r²SCAN on r²SCAN+rVV10 geometries run on bare CoSi2(111), ending in a Si-Co-Si trilayer, Si atom (in Cl2Si; bonded to 2 Cl, and to Co of the surface) of reacted SiCl4 (split into Cl2Si (on Co) and 2 × Cl (on Co and Si)), coverage 0.91 per nm² (remark: other products may be lower) finished: Si Bader charge (ground state) = 1.74 e, Si Bader charge (core-hole state, incl. hole charge) = 0.92 e, gain in QTAIM electron population of the adsorbate due to the core hole (exaggerates the charge transfer) = 1.34
r²SCAN on r²SCAN+rVV10 geometries run on bare (0001) β-Si₃N₄, surface Si atom (bonded to 3 N, and to N of the adsorbate; 0.2 Å below the adsorbate-free surface's top heavy atom; one of 3 alike) beside intact adsorbed Hf(NMe2)4, surface coverage 0.67 nm⁻² (remark: the surface is metastable, as it has a lower form; partly dissociated, with a bond stretched by over 18%) finished: Si Bader charge (ground state) = 3.05 e, Si Bader charge (core-hole state, incl. hole charge) = 2.94 e, max–min spread in initial-state Si 2p3/2 chemical shifts among like atoms = 0.06 eV
r²SCAN on r²SCAN+rVV10 geometries run on amorphous SiO₂ with a surface OH density of 4.1 nm⁻², surface Si atom (bonded to 3 O, and to O of the adsorbate; 1.7 Å below the adsorbate-free surface's top heavy atom) beside reacted SO2 (inserted into a surface Si-O bond), surface coverage 0.69 nm⁻² (remark: one small patch, and a learned potential made the glass; the surface is metastable, as it has a lower form; other products may be lower) finished: Si Bader charge (ground state) = 3.22 e, Si Bader charge (core-hole state, incl. hole charge) = 3.46 e
r²SCAN on r²SCAN+rVV10 geometries run on bare NiSi(010), in the setting Pnma, whose b is the shortest axis, Si atom (bonded to H and 3 C) of intact adsorbed SiHMe3, coverage 0.89 per nm² (remark: the thin slab distorts; the surface is metastable, as it has a lower form) finished: Si Bader charge (ground state) = 2.73 e, Si Bader charge (core-hole state, incl. hole charge) = 1.64 e, gain in QTAIM electron population of the adsorbate due to the core hole (exaggerates the charge transfer) = 0.42
r²SCAN on r²SCAN+rVV10 geometries run on clean Si(100)-p(2×2) with buckled dimers, surface Si atom (bonded to 3 Si, and to O of the adsorbate; 0.3 Å below the adsorbate-free surface's top heavy atom) beside reacted HCOOH (split into CHO2 (on Si) and H (on Si)), surface coverage 0.85 nm⁻² (remark: other products may be lower) finished: Si Bader charge (ground state) = 0.74 e, Si Bader charge (core-hole state, incl. hole charge) = -0.34 e
r2SCAN meta-GGA run on Cu (space group Fm-3m), Si on Cu's site at the coherent twin boundary on (111) finished: Bader charge of Si at the site nearest the fault plane = 0.09 e, shortest interatomic distance from Si at the site adjacent to the fault plane (closest site) = 2.52 Å, Bader charge of Si far from the fault = 0.10 e, nearest-neighbor distance of Si far from the fault = 2.52 Å, relaxation volume far from the fault = 0.8 Å³
r2SCAN meta-GGA run on Si_Ti in a-Ti₄₂Si₈N₅₀, averaged over sites (remark: a learned potential made the glass) finished: atoms-in-molecules (AIM) charge on Si = 2.67 e, Bader region volume of the Si atom = 5.8 Å³, on-site magnetic moment of Si = 0.0 μB, shortest interatomic distance from Si = 1.72 Å
r2SCAN meta-GGA run on 4H-SiC, fluorine incorporated on the carbon sublattice (F_C), 4H structure, charge state +3, at the carbon site coordinated by 4 silicon atoms at 1.88 to 1.90 Å finished: Bader charge of one Si atom 1.9 Å from the defect center = 2.79 e, Si Bader charge (mean of 3 atoms, 2.3 Å from defect centre) = 2.67 e, C Bader charge (mean of 3 atoms, 2.9 Å from defect centre) = -2.73 e, C Bader charge (mean of 5 atoms, 3.1 Å from defect centre) = -2.72 e, C Bader charge (mean of 4 atoms, 3.2 Å from defect centre) = -2.71 e
r²SCAN on r²SCAN+rVV10 geometries run on gaseous trimethylsilane (SiHMe3), Si atom (bonded to H and 3 C), molecule in vacuo finished: Si Bader charge (ground state) = 2.76 e, Si Bader charge (core-hole state, incl. hole charge) = 1.76 e
r²SCAN on r²SCAN+rVV10 geometries run on bare monoclinic HfO2(-111), Si atom (in C4H12NSi; bonded to N and 2 C, and to O of the surface) of reacted SiMe2(NMe2)2 (split into C4H12NSi (on Hf and O) and C2H6N (on Hf)), coverage 0.76 per nm² (remark: other products may be lower) finished: Si Bader charge (ground state) = 2.96 e, Si Bader charge (core-hole state, incl. hole charge) = 2.49 e, gain in QTAIM electron population of the adsorbate due to the core hole (exaggerates the charge transfer) = 0.27
r2SCAN meta-GGA run on cubic RhAl (space group Pm3̄m), Si_Al at the (110) APB, 1/2[11̄1] translation, with the structure then moved off ideal parallel to the fault plane finished: Bader charge of Si at the site nearest the fault plane = 0.56 e, shortest interatomic distance from Si at the site adjacent to the fault plane (closest site) = 2.484 Å, Bader charge of Si far from the fault = 0.71 e, nearest-neighbor distance of Si far from the fault = 2.528 Å, relaxation volume far from the fault = -1.2 Å³
r²SCAN on r²SCAN+rVV10 geometries run on clean (110)-oriented NiAl surface, Si atom (bonded to 3 H, and to 2 Ni of the surface) of intact adsorbed SiH3, surface coverage 1.08 nm⁻² finished: Si Bader charge (ground state) = 1.69 e, Si Bader charge (core-hole state, incl. hole charge) = 0.61 e, gain in QTAIM electron population of the adsorbate due to the core hole (exaggerates the charge transfer) = 1.11